Simulation summary

crystal & space group & system & method & remark & result \\
\hline
a-In–Ga–Zn–O with cation ratio In:Ga:Zn = 10:1:1 & - & Ga atom (bonded to 4 O; 3.59 Å from the defect) at an O vacancy holding two H (charge +2; as one H on metal and a hydroxyl; the missing O was bonded to 3 In; nearest metals In at 1.8 Å, In at 2.3 Å, In at 2.3 Å, In at 3.2 Å and In at 3.6 Å) & HSE06 on r2SCAN geometries & such values missed their lab check; a learned potential made the glass & C_Q (e²qQ/h) of ⁷¹Ga 13.5 MHz \\
interstitial H near the interface of nitrided SiO2 on the polar faces of 4H-SiC & - & 2.1 Å into the 4H-SiC from interface 2, the C face, (000-1), of 4H-SiC against nitrided SiO2, bonded to 1 C at charge +1, bonded to 1 C at charge -1 & TASK & one site in one model; the same calculation in HSE06 missed its lab check & (+1/0) charge transition level above the VBM of 4H-SiC 0.91 eV; (0/-1) charge transition level above the VBM of 4H-SiC 1.21 eV \\
LaRh3B2 & P6/mmm & r2SCAN structure & r2SCAN + Boltzmann transport with a constant mean free path & this method missed its lab check; so anisotropic that a polycrystal's value can lie far from the mean & Hall carrier density at 295 K from the absolute value of the average Hall coefficient 1.68 ×10²² cm⁻³; μ$_{H}$/λ at 295 K (mean free path λ in nm) 3.46 cm2/V·s \\
elementary step SiH$_{3}$SiH$_{2}$SiH$_{2}$* → SiH$_{2}$SiH$_{2}$* + SiH$_{3}$* over silicon-terminated ZrSi$_{2}$(021) indexed with c < a < b & - & - & rev-vdW-DF2 & this method missed its lab check & activation barrier relative to the adsorbed reactant 0.47 eV \\
monoclinic HfO$_{2}$(001) film with Ti$_{3}$AlC(001) top and bottom electrodes & - & C atom (bonded to 6 Ti at 2.02 to 2.10 Å; 2.9 Å from the defect's centre; 2.0 Å into the electrode from the electrode's outer plane) at interstitial H (4.1 Å into the electrode from the electrode's outer plane) in a stack & r2SCAN ΔSCF & atoms' shifts narrowly missed their lab check; one small model of the interface; the stack's own moments are left out & C 1s BE shift vs. the same atom without the defect 0.03 eV \\
(0001)-oriented β-Si$_{3}$N$_{4}$ functionalized with OH (6.0 nm⁻²) and NH (6.0 nm⁻²) & - & ordered monolayer of the silanetriol C6H8O3Si (O-H* + R-Si(OH)3 → O-Si(OH)2R* + H2O, R = phenyl) & rev-vdW-DF2 & this kind of calculation missed its lab check; the silanes aren't cross-linked & packing density with the lower energy per molecule (2 vs. 4) 2.00 molecules/nm² \\
substrate-free Hf$_{0.5}$Zr$_{0.5}$O$_{2}$ film with a thickness of 6 cation layers, cut parallel to the (001) plane of the polar Pca21 crystal & - & polar axis c, Hf and Zr in alternate planes, 1×2 cell, with 2 × (OH⁻ added on the positive face and H⁺ added on the negative face), doped with 1 Sr for Hf and 1 O vacancy per 53 Å² cell, dopants in the outermost cation layer at the polarization's negative face & PBEsol on r2SCAN+rVV10 geometries & not checked against measurements; sensitive to the arrangement of H & change in vacuum-level offset upon doping (positive-polarization face minus negative-polarization face) -0.72 eV \\
clean NiAl(110) slab & - & surface Al atom (bonded to 6 Ni and 2 Al, and to F of the adsorbate; 0.1 Å above the adsorbate-free surface's top heavy atom) beside reacted hexafluorobutadiene (split into 2 × F (on Al) and C4F4 (on Al and Ni)), surface coverage 1.08 nm⁻² & PBEsol ΔSCF on r2SCAN+rVV10 geometries & its lab check passed, but had no case like this; its calibration, in a metal, may not carry over; other products may be lower & Al 2p3/2 XPS peak position on a Fermi-referenced binding-energy scale calibrated with one measured line 72.86 eV \\
gas-phase DI channel e⁻ + SnCl$_{3}$(O$_{2}$CH) → 2e⁻ + SnCl$_{2}$(O$_{2}$CH)⁺ + Cl & - & - & ωB97M-V//ωB97X-D3(BJ) & not checked against measurements & thermochemical onset at 0 K 11.42 eV \\
the reaction CHC* → CH* + C* on Ru(10-15) & - & - & rev-vdW-DF2 & not checked against measurements & surface reaction energy ΔE, each adsorbate in its own cell 0.14 eV \\
substrate-free Hf$_{0.5}$Zr$_{0.5}$O$_{2}$ film with a thickness of 8 cation layers, cut parallel to the (110) plane of the polar Pca21 crystal & - & polar axis: c, ordering: alternate Hf and Zr planes, adsorbate loading per face: 1 NH$_{3}$ per 37 Å² & r2SCAN+rVV10 & not checked against measurements; sensitive to the arrangement of H & magnitude of the vacuum-level step across the film 0.00 eV; IP − IP_bare (each from the bulk valence band edge and averaged over both faces) 0.04 eV \\
methylated silica glass (SiCOH) with equal numbers of methyl groups and Si atoms (simulation cell Si$_{22}$C$_{22}$O$_{33}$H$_{66}$) & - & one CH4 molecule, at rest in the deepest energy well of a single cell, centered 2.81 Å from the closest atom of the undisturbed matrix, with a closest H–H contact of 2.43 Å & r2SCAN+rVV10 & the glass is a bond-switching model & harmonic vibrational frequency of the guest's 7th highest mode with the glass atoms frozen 1320 cm-1; harmonic vibrational frequency of the guest's 8th highest mode with the glass atoms frozen 1310 cm-1; harmonic vibrational frequency of the guest's 9th highest mode with the glass atoms frozen 1300 cm-1; harmonic vibrational frequency of the guest's 10th highest mode with the glass atoms frozen 200 cm-1; harmonic vibrational frequency of the guest's 11th highest mode with the glass atoms frozen 160 cm-1; harmonic vibrational frequency of the guest's 12th highest mode with the glass atoms frozen 120 cm-1 \\